TaKO3 in Pm-3m, no. 221, Bi(Ta), 1 in 8; HSE; computed widest gap in the density of states around E_F 2.347 eV; computed HOMO-LUMO energy gap ΔE_HL 2.347 eV [observed: undoped TaKO3 (cubic perovskite, Pm-3m): band gap 3.65 eV (77 K, second of two analyses of same data, Faraday effect)]
AlZn3Ag12 in P4/mmm, no. 123, Al(Ag)^{×} (site 5 of 5), 32-atom cell; r²SCAN; average DOS within approximately ±0.4 eV of the Fermi level 0.263 states/eV per atom
ramsdellite TiO2, Gd(Ti), 1 in 8; GGA-PBEsol; lattice parameter a 9.787 angstrom; lattice parameter b 3.021 angstrom; cell length c 4.796 angstrom; average distance from the impurity site to the 6 nearest atoms 2.219 angstrom; atomic volume change ΔΩ/Ω_0 4.622 %
PdPt5Te12 in C2/m, no. 12, V(Pt)^{×} (site 2 of 3), 36-atom cell; r²SCAN+D3(BJ); average DOS within approximately ±0.4 eV of the Fermi level 0.371 states/eV per atom
Ge2SnF8 in C2/m, no. 12, O(F) (site 3 of 3), 1 in 24; LDA (remark: doubtful: it includes the strain energy of another functional's geometry); substitutional energy 2.3 eV
ζ-Nb2O5, Y(Nb), 1 in 8; DD-r²SCANH; computed HOMO-LUMO energy gap ΔE_HL 0.888 eV; net spin magnetization integrated over the cell 2 Bohr magnetons; largest on-site spin moment 0.716 Bohr magnetons
GeSi3 in Pm, no. 6, P(Ge) (next to 4 Si), 1 in 8; GGA-PBEsol; substitutional energy 0.1 eV
InGa4BAs6 in P-4m2, Sn substituting for In, 1 in 4; HSE; computed widest gap in the density of states around E_F 0.874 eV; computed HOMO-LUMO energy gap ΔE_HL 0.000 eV
Al10CuCoW4 in P4/mmm, no. 123, Re(W) (next to 8 Al and 4 Cu), 12.5% Re; PBEsol+DMFT; maximum dynamically screened moment of a d shell in the paramagnetic state 1.003 Bohr magnetons; maximum equal-time d-shell moment 1.615 Bohr magnetons
Sn5InNi3 in P6/mmm, no. 191, N(i)^{×}, 27-atom cell; HSEsol; average DOS within approximately ±0.4 eV of the Fermi level 0.394 states/eV per atom
Rb2TiBr4I2 in C2/m, (010) surface, 7.5 Å film; HSE; computed E_gap 2.5 eV
CuCo8 in I4/mmm, no. 139; HSE; computed E_gap 0.0 eV
CdRb2F4 in I4/mmm, no. 139; r²SCAN; CBM effective mass 0.51 m_0
Hf2ZrNbN4 in R-3m, (11-20) surface, 4.7 Å film; PET-OMat-S (machine-learned potential); surface energy per unit area 2.3 J/m^2
In2Ga3P4As in Imm2, (100) surface, 4.0 Å film; GGA-PBEsol; surface energy per unit area 0.6 J/m^2
NbTi3Ge5Si3 in P2, no. 3, Cu(Ge) (next to 4 Ge, 1 Nb, 5 Si and 4 Ti), 1 in 15; GGA-PBEsol; substitutional energy 1.0 eV
LiRhSe2 in P-3m1, (10-10) surface, 16.3 Å film; HSE; E_vac − E_VBM 5.8 eV
HgBa2PSb(1 0 0) surface in P21/m, no. 11, 7.6 Å film; HSE; surface energy per unit area 0.3 J/m^2
SnGe7 in R3, no. 146, In(Ge) (site 1 of 3), 1 in 28; r²SCAN; substitutional energy 0.3 eV
PdMgSrSi2(1 0 0) surface in I-4m2, no. 119, 6.3 Å film; GGA-PBEsol; workfunction 3.7 eV
corundum-type Ti2O3 in R-3c, F substituting for O, 16.7% F; r²SCAN; lattice parameter a 5.144 angstrom; cell length c 13.85 angstrom; average distance from the impurity site to the 4 nearest atoms 2.260 angstrom; atomic volume change ΔΩ/Ω_0 2.044 %
Ga2SeS in P2/m, sheet, 1 layer; HISS; E_vac − E_VBM 6.8 eV
Ba4Cu2O4IClBr2 in Amm2; r²SCAN; ρ_calc 5.299 g cm⁻³; mean nearest-neighbour (NN) spacing 2.590 angstrom; lattice parameter a 5.805 angstrom; lattice parameter b 5.806 angstrom; cell length c 19.76 angstrom; average distance between Cl and its 5 nearest neighbours 3.111 angstrom
RhNb2(1 0 1) surface in I4/mcm, no. 140, 8.0 Å film; r²SCAN; workfunction 4.3 eV
SnTi2ZrSe8 in C2/m, no. 12, 2D form, 1 layer; r²SCAN+D3(BJ); workfunction 5.8 eV
NiPS in P21/c, (010) surface, 10.9 Å film; r²SCAN; average DOS within approximately ±0.2 eV of the Fermi level 0.338 states/eV per atom
Al4Ba in I4/mmm, no. 139, K(Ba), 11.1% K; r²SCAN; lattice parameter a 4.545 angstrom; cell length c 11.36 angstrom; average distance from the impurity site to the 16 nearest atoms 3.548 angstrom; atomic volume change ΔΩ/Ω_0 -0.376 %
ZrS2Br2, Sb(S) (site 1 of 2) in a sheet, 8.33% Sb; HISS; computed widest gap in the density of states around E_F 1.472 eV; computed HOMO-LUMO energy gap ΔE_HL 1.472 eV; net spin magnetization integrated over the cell 1 Bohr magnetons; largest on-site spin moment 0.179 Bohr magnetons
ZrGa2Al3, (001) film, about 12 Å thick (on the ordered crystal's own axes), with In for the outermost Al; r²SCAN; average DOS within approximately ±0.2 eV of the Fermi level 0.314 states/eV per atom
HgRb2GeSe4(1 0 0) surface in I-4, no. 82, 7.7 Å film; mBEEF; computed E_gap 1.8 eV
Ca3N in P63/mcm; LDA; average DOS within approximately ±0.4 eV of the Fermi level 0.566 states/eV per atom
Ni6LaGe4 in P-6m2, no. 187; HSE; average DOS within approximately ±0.4 eV of the Fermi level 0.443 states/eV per atom